Computed values

Q: What does PBEsol+SOC give for the TaCo2In (110) surface (No. 225) (4.3 Å film)?
A: The vacuum work function is 4.48 eV.

Task: estimate the PBEsol result for a film, in (11-20) orientation, of La6Co2Pd (about 14 Å thick ({10-10} on the underlying hexagonal axes)).
Answer: vacuum work function 2.71 eV

Task: estimate the r²SCAN result for the (010) surface of TaAs2 (C2/m) (10.1 Å film).
Answer: vacuum work function 4.64 eV

Task: estimate the vdW-DF-cx result for the SrRh2Ga2 (010) surface (No. 70) (7.8 Å film).
Answer: vacuum work function 3.56 eV

Q: What does MS1 give for a two-dimensional structure of PdZrMoSe6 (No. 8) (1 layer) (remark: doubtful)?
A: The vacuum work function is 5.52 eV.

Q: What does HSE06 give for the PdAgS4 (010) surface (No. 13) (3.9 Å film)?
A: The vacuum work function is 5.54 eV.

Q: What does PBEsol give for the Hf4CoP (101) surface (No. 124) (8.1 Å film)?
A: The vacuum work function is 3.71 eV.

Task: estimate the PBEsol result for the dichromium boride (101) surface (No. 140) (8.1 Å film).
Answer: vacuum work function 4.35 eV
Experiment gives Cr2B (phase not stated) a work function of 2.46 eV (thermionic emission).